According to PET-OMAD-S (machine-learned potential), Nb6AlAu (Pm-3) has a formation energy per atom of -0.18 eV atom⁻¹.